compound	space group	system	theory	remark	result
CaBiO$_{2}$I (110) surface	Cmcm	10.5 Å thick film	r2SCAN	-	calculated E$_{g}$ (direct) 3.540 eV
Ni$_{4}$Zn$_{3}$Ge (100) surface	I4/mmm	7.7 Å thick film	LDA	-	work function Φ 4.42 eV
Zr$_{10}$AlSnSb$_{4}$	C2	neutral antimony interstitial, supercell of 32 atoms	HSE12s	-	density of states N(E) averaged over approximately E$_{F}$ ± 0.4 eV 0.533 states/eV per atom
Mg2Cd2S3Se	Cmmm	neutral Se vacancy, 32-atom cell, from the pure elements	PET-OMAD-S+D3(BJ) (machine-learned potential)	-	defect formation enthalpy ΔH$_{f}$ 2.83 eV
In3NAsSb	Cm	(010) surface, 6.1 Å film	HSE06	-	calculated E$_{g}$ (direct) 1.191 eV
LaIr3Zn2	P6/mmm	neutral Ir vacancy, 36-atom cell, from the pure elements	N12	doubtful: it includes the strain energy of another functional's geometry	defect formation enthalpy ΔH$_{f}$ 1.31 eV
Mo$_{4}$MnB$_{2}$Si	Fmmm	rhenium at the molybdenum position, site fraction 1/16	HSEsol	not the ground state	density of states N(E) averaged over approximately E$_{F}$ ± 0.4 eV 0.390 states/eV per atom; spin polarisation in the vicinity of the Fermi level 20.78 %; net magnetic moment of the simulation cell (spin only) 12.84 μ_B; highest spin magnetic moment among all atomic sites 3.319 μ_B
FeNiCu$_{2}$	P4mm	-	r2SCAN	-	mean atomic volume 11.4 A^3/atom
K5CuBi2	R-3m	-	PBEsol	-	CBM effective mass 0.13 m_0
HfRuPdGa	I-4m2	-	N12	-	density of states N(E) averaged over approximately E$_{F}$ ± 0.4 eV 0.339 states/eV per atom
HfCu$_{4}$Zn	F-43m	titanium at the hafnium position, site fraction 1/4	PBEsol	-	density of states N(E) averaged over approximately E$_{F}$ ± 0.4 eV 0.360 states/eV per atom
Ba$_{5}$Ca	-	(10-10) slab, t$_{film}$ ≈ 13 Å, surface ∥ parent {11-20}_hex	SOGGA	-	calculated band-gap energy 0.00 eV